Computed values

a CaCo2Si3(100) slab [No. 63] was studied in RPBE, where its nitrogen adsorption energy calculated with the RPBE functional equals -1.39 eV.